Simulation summary

At the r²SCAN level, fergusonite LuO4Ta [C2/c] shows a theoretical band gap of 4.62 eV.